Simulation summary

hybrid DFT (HSE06) predicts that Bi substituting for As in wurtzite GaAs (P63mc) (1 in 24) (remark: doubtful: it includes the strain energy of another functional's geometry) has a substitution energy of 1.26 eV.